Calculated properties

PET-OMat-S (machine-learned potential) gives AgAsO2 [C2] a volume per atom of 17 Å^3/atom.
SevenNet-0 (machine-learned potential) gives zinc-blende gallium arsenide (under biaxial strain of +2% in the (001) plane) a total energy per atom referenced to zero strain of 4.822 meV atom⁻¹ and a mean biaxial stress (tension positive) of 1.607 GPa.
MACE-MPA-0 (machine-learned potential) gives HgB2TiO6 [R-3] (+1.5% biaxial strain in the (0001) plane) a volume per atom of 11 Å^3/atom.
PBE+D3(BJ) predicts that monoclinic PtHfSe$_4$ [P2/m] (under biaxial strain of -1.2% in the (100) plane) has a volume per atom of 22 Å^3/atom.